Compound; System; Method; Remark; Result
gaseous Nb(SH); name: (sulfanyl)niobium; binary-encounter-Bethe (BEB) theory on G0W0 levels//ωB97X-D3(BJ); not checked against measurements; "peak total electron-impact ionization cross section 12.2 Å²; electron energy at the peak of the ionization cross section 54 eV"
gaseous SiFI2; name: fluorodiiodosilyl radical; binary-encounter-Bethe (BEB) theory on Hartree-Fock orbitals with an ωB97M-V threshold; this method missed its lab check; peak total electron-impact ionization cross section 13.5 Å²
gaseous As(SiH3)3; name: tris(silyl)arsine; binary-encounter-Bethe (BEB) theory on Hartree-Fock orbitals with an ωB97M-V threshold; this method missed its lab check; peak total electron-impact ionization cross section 17.0 Å²
gaseous In(O2CH); name: (formato)indium; binary-encounter-Bethe (BEB) theory on Hartree-Fock orbitals with an ωB97M-V threshold; this method missed its lab check; peak total electron-impact ionization cross section 8.38 Å²
gaseous HfCpCl2; name: dichloro(cyclopentadienyl)hafnium; binary-encounter-Bethe (BEB) theory on G0W0 levels//ωB97X-D3(BJ); not checked against measurements; "peak total electron-impact ionization cross section 23.3 Å²; electron energy at the peak of the ionization cross section 68 eV"
gaseous Si(iBu)F3; name: trifluoro(isobutyl)silane; binary-encounter-Bethe (BEB) theory on G0W0 levels//ωB97X-D3(BJ); this method missed its lab check; peak total electron-impact ionization cross section 16.5 Å²
gaseous Al(iPr)3; name: triisopropylaluminium; binary-encounter-Bethe (BEB) theory on G0W0 levels//ωB97X-D3(BJ); this method missed its lab check; peak total electron-impact ionization cross section 31.0 Å²
gaseous Ge(SiH3)3; name: tris(silyl)germanium; binary-encounter-Bethe (BEB) theory on Hartree-Fock orbitals with an ωB97M-V threshold; this method missed its lab check; peak total electron-impact ionization cross section 17.1 Å²